Within DFT (PBEsol), CoNi<sub>4</sub>Si<sub>10</sub> (No. 139) is found to have a calculated energy gap of 0.00 eV. TiTaC<sub>2</sub> (No. 10) was studied in DFT (PBEsol), where its density of electronic states g(E) within roughly 0.4 eV on either side of the Fermi level equals 0.285 states/eV per atom. PZT 50/50 (Pb<sub>2</sub>ZrTiO<sub>6</sub>) (No. 123) was studied in SevenNet-0 (machine-learned potential), where its V/N equals 13.8 Å3/atom. Within DFT (PBEsol), ZrMoN<sub>2</sub> (No. 164) (+1.5% (11-20) biaxial strain) is found to have a V/N of 11.0 Å3/atom. CCoTS (Cu<sub>2</sub>CoSnS<sub>4</sub>) (No. 42) (+2% uniaxial strain parallel to [001]) was studied in DFT (PBE), where its calculated energy gap equals 0.00 eV. Within DFT (PBE), Fe<sub>2</sub>PtNi (No. 10) (+0.75% (001) biaxial strain) is found to have a cell length a of 4.500 angstrom, a b-axis lattice constant of 2.683 angstrom, a cell parameter along the c axis of 4.510 angstrom, a density of 11.76 g/cm³, a mean nearest-neighbour distance of 2.619 angstrom and a shortest bond length from Fe to its first coordination sphere of 2.619 angstrom. InGaPAs (No. 25) (-0.75% (001) biaxial strain) was studied in DFT-LDA (remark: without LO-TO splitting), where its highest optical phonon frequency at Γ equals 333 1/cm. Within DFT (PBE), Al<sub>2</sub>AsSb (No. 160) is found to have a lowest zone-center optical phonon frequency (negative if imaginary) of 60.05 1/cm.